First-principles data

Crystal; Case; Method; Remark; Change in standard Gibbs free energy at 25 °C [kJ mol⁻¹]
aqueous conversion of [InCl4(H2O)2]⁻ (distorted octahedral, singlet) to [InCl4(H2O)]⁻ (trigonal bipyramidal, singlet); equation balanced using liquid H2O; LC-ωPBE-D3(BJ)/SMD//B3LYP-D4 with no outer waters; not checked against measurements; -7.7
aqueous conversion of [CeCl(OH)(H2O)6]²⁺ (dodecahedral, singlet) to [CeCl(OH)(H2O)7]²⁺ (capped square antiprismatic, singlet); equation balanced using liquid H2O; LC-ωPBE-D3(BJ)/SMD//B3LYP-D4 with no outer waters; not checked against measurements; 20.7
aqueous conversion of [Zr(NH3)(OH)2(H2O)5]²⁺ (dodecahedral, singlet) to [Zr(NH3)(OH)2(H2O)4]²⁺ (pentagonal bipyramidal, singlet); equation balanced using liquid H2O; PBE0-D3(BJ)/SMD//B3LYP-D4 with no outer waters; not checked against measurements; -12.9
aqueous conversion of [Ta(C10H12N2O8)(OH)(H2O)] (square antiprismatic, singlet, ligand bound by 2 amine N and 4 carboxyl O) to [Ta(C10H12N2O8)(OH)] (pentagonal bipyramidal, singlet, ligand bound by 2 amine N and 4 carboxyl O); "balanced by liquid water; ligand, in any protonation state: ethylenediaminetetraacetate"; PBE0-D3(BJ)/SMD//B3LYP-D4 with no outer waters; not checked against measurements; -20.0
aqueous conversion of [Co(CO3)(H2O)4] (distorted octahedral, quartet, ligand bound by 2 O) to [Co(CO3)(H2O)3] (trigonal bipyramidal, quartet, ligand bound by 2 O); "balanced by liquid water; ligand, in any protonation state: carbonate"; LC-ωPBE-D3(BJ)/SMD//B3LYP-D4 with no outer waters; not checked against measurements; 5.1
aqueous conversion of [Te(C6H5O7)(OH)4]⁻ (octahedral, singlet, ligand bound by 1 alcohol O and 1 carboxyl O, protonated at carboxyl O) to [TeO(C6H6O7)(OH)3]⁻ (octahedral, singlet, ligand bound by 1 alcohol O and 1 carboxyl O, protonated at carboxyl O ×2); "balanced by liquid water; ligand, in any protonation state: citrate"; LC-ωPBE-D3(BJ)/SMD//B3LYP-D4 with no outer waters; not checked against measurements; 3.8
aqueous conversion of [Ti(C10H12N2O8)(H2O)] (distorted pentagonal bipyramidal, singlet, ligand bound by 2 amine N and 4 carboxyl O) to [Ti(C10H12N2O8)(H2O)2] (dodecahedral, singlet, ligand bound by 2 amine N and 4 carboxyl O); "balanced by liquid water; ligand, in any protonation state: ethylenediaminetetraacetate"; LC-ωPBE-D3(BJ)/SMD//B3LYP-D4 with no outer waters; not checked against measurements; 29.4
aqueous conversion of [MoO2(C6H4NO2)(OH)(H2O)] (distorted octahedral, singlet, ligand bound by 1 carboxyl O and 1 ring N) to [MoO2(C6H4NO2)(OH)] (trigonal bipyramidal, singlet, ligand bound by 1 carboxyl O and 1 ring N); "balanced by liquid water; ligand, in any protonation state: picolinate"; ωB97M-V/SMD//B3LYP-D4 with no outer waters; not checked against measurements; 12.2
aqueous conversion of [Zn(OH)2(H2O)3] (distorted trigonal bipyramidal, singlet) to [Zn(OH)2(H2O)] (T-shaped, singlet); equation balanced using liquid H2O; PBE0-D3(BJ)/SMD//B3LYP-D4 with no outer waters; not checked against measurements; 0.3
aqueous conversion of [Zr(C2O4)(H2O)6]²⁺ (dodecahedral, singlet, ligand bound by 2 carboxyl O) to [Zr(C2HO4)(OH)(H2O)4]²⁺ (pentagonal bipyramidal, singlet, ligand bound by 2 carboxyl O, protonated at carboxyl O); "balanced by liquid water; ligand, in any protonation state: oxalate"; r2SCAN-D4/SMD//B3LYP-D4 with no outer waters; not checked against measurements; 26.2
the aqueous conversion of [RuF2(H2O)4]²⁺ (octahedral, triplet) to [RuF2(H2O)4]²⁺ (octahedral, singlet); -; r2SCAN-D4/SMD//B3LYP-D4 with no outer waters; not checked against measurements; 106.3
the aqueous conversion of [SiO(C3H4O3)(OH)2]²⁻ (tetrahedral, singlet, ligand bound by 1 alcohol O) to [Si(C3H4O3)(OH)4]²⁻ (trigonal bipyramidal, singlet, ligand bound by 1 alcohol O); "balanced by liquid water; ligand, in any protonation state: L-lactate"; ωB97M-V/SMD//B3LYP-D4 with no outer waters; not checked against measurements; 14.4
aqueous conversion of [LaCl2(H2O)7]⁺ (capped square antiprismatic, singlet) to [LaCl2(H2O)5]⁺ (capped trigonal prismatic, singlet); equation balanced using liquid H2O; ωB97M-V/SMD//B3LYP-D4 with no outer waters; not checked against measurements; 5.9
aqueous conversion of [Ge(HPO4)(OH)3]⁻ (tetrahedral, singlet, ligand bound by 1 phosphoryl O, protonated at phosphoryl O) to [Ge(H2PO4)(OH)4(H2O)]⁻ (octahedral, singlet, ligand bound by 1 phosphoryl O, protonated at phosphoryl O ×2); "balanced by liquid water; ligand, in any protonation state: phosphate"; LC-ωPBE-D3(BJ)/SMD//B3LYP-D4 with no outer waters; not checked against measurements; 40.3
aqueous conversion of [Fe(CN)4(H2O)2]²⁻ (octahedral, singlet, ligand bound by 4 C) to [Fe(CN)4]²⁻ (tetrahedral, quintet, ligand bound by 4 C); "balanced by liquid water; ligand, in any protonation state: cyanide"; r2SCAN-D4/SMD//B3LYP-D4 with no outer waters; "not checked against measurements; a species may have a lower form"; 49.5
the aqueous conversion of [CeCl(OH)(H2O)6]²⁺ (dodecahedral, singlet) to [CeCl(OH)(H2O)5]²⁺ (capped trigonal prismatic, singlet); balanced by liquid water; LC-ωPBE-D3(BJ)/SMD//B3LYP-D4 with no outer waters; not checked against measurements; -0.1
the aqueous conversion of [Cu(C2H7NO)(OH)(H2O)2]⁺ (square pyramidal, doublet, ligand bound by 1 alcohol OH and 1 amine N, protonated at coordinated alcohol O) to [Cu(C2H6NO)(H2O)2]⁺ (square planar, doublet, ligand bound by 1 alcohol O and 1 amine N); "balanced by liquid water; ligand, in any protonation state: ethanolamine"; LC-ωPBE-D3(BJ)/SMD//B3LYP-D4 with no outer waters; not checked against measurements; -3.6
aqueous conversion of [Ce(OH)(H2O)7]³⁺ (dodecahedral, singlet) to [Ce(OH)(H2O)8]³⁺ (capped square antiprismatic, singlet); equation balanced using liquid H2O; ωB97M-V/SMD//B3LYP-D4 with 12 explicit outer waters and a learned potential's vibrations; "not checked against measurements; unsure by about 10 kJ/mol"; 13.0
aqueous conversion of [Hf(C2H3O2)(OH)5]²⁻ (distorted pentagonal bipyramidal, singlet, ligand bound by 2 carboxyl O) to [Hf(C2H3O2)(OH)5(H2O)]²⁻ (pentagonal bipyramidal, singlet, ligand bound by 1 carboxyl O); "balanced by liquid water; ligand, in any protonation state: acetate"; PBE0-D3(BJ)/SMD//B3LYP-D4 with no outer waters; not checked against measurements; 24.1
aqueous conversion of [MoO3(C2H3O2)2(H2O)]²⁻ (distorted octahedral, singlet, ligand bound by 2 carboxyl O) to [MoO3(C2H3O2)2]²⁻ (octahedral, singlet, ligand bound by 3 carboxyl O); "balanced by liquid water; ligand, in any protonation state: acetate"; LC-ωPBE-D3(BJ)/SMD//B3LYP-D4 with no outer waters; not checked against measurements; -9.1
aqueous conversion of [Co(C4H4O6)(H2O)4]⁺ (octahedral, singlet, ligand bound by 1 alcohol O and 1 carboxyl O, protonated at alcohol O and carboxyl O) to [Co(C4H5O6)(OH)(H2O)3]⁺ (octahedral, quintet, ligand bound by 1 alcohol OH and 1 carboxyl O, protonated at alcohol O, carboxyl O and coordinated alcohol O); "balanced by liquid water; ligand, in any protonation state: L-tartrate"; ωB97M-V/SMD//B3LYP-D4 with no outer waters; not checked against measurements; 47.5
aqueous conversion of [W(OH)3(H2O)3]⁺ (distorted octahedral, triplet) to [W(OH)3(H2O)2]⁺ (trigonal bipyramidal, triplet); equation balanced using liquid H2O; PBE0-D3(BJ)/SMD//B3LYP-D4 with no outer waters; not checked against measurements; 1.5
aqueous conversion of [In(C3H6NO3)(H2O)4]²⁺ (octahedral, singlet, ligand bound by 1 amine N and 1 carboxyl O, protonated at alcohol O) to [In(C3H6NO3)(H2O)5]²⁺ (capped octahedral, singlet, ligand bound by 1 amine N and 1 carboxyl O, protonated at alcohol O); "balanced by liquid water; ligand, in any protonation state: L-serinate"; PBE0-D3(BJ)/SMD//B3LYP-D4 with no outer waters; not checked against measurements; 31.0
aqueous conversion of [Cu(C7H5O2)(H2O)2] (T-shaped, singlet, ligand bound by 1 carboxyl O) to [Cu(C7H5O2)(H2O)] (linear, singlet, ligand bound by 1 carboxyl O); "balanced by liquid water; ligand, in any protonation state: benzoate"; LC-ωPBE-D3(BJ)/SMD//B3LYP-D4 with no outer waters; not checked against measurements; -7.3